Task: estimate the PET-MAD-S 1.6 (machine-learned potential) result for V2CSn MAX phase.
Answer: formation enthalpy -0.43 eV atom⁻¹

Task: estimate the TASK result for Fe2Ga [P-3m1].
Answer: net spin moment 1.69 Bohr magnetons per atom

Q: What does r²SCAN give for Hf2Au2InGa [R3m] (2 + 2 superlattice)?
A: The arithmetic mean of the Voigt and Reuss shear moduli is 58.50 GPa, the Hill-averaged Young's modulus is 152.9 GPa, the Poisson's ratio (Voigt–Reuss–Hill average) is 0.307, the longitudinal acoustic velocity (polycrystalline average) is 4.130 km s⁻¹, the polycrystalline shear wave velocity is 2.180 km s⁻¹ and the elastic Debye temperature θD is 262.9 K.

Q: What does vdW-DF-C09 give for BiIn2Ni2Co2Sb [Pm] (superlattice, 2/2 stacking)?
A: The N(E) within ~0.4 eV of EF is 0.839 states/eV per atom.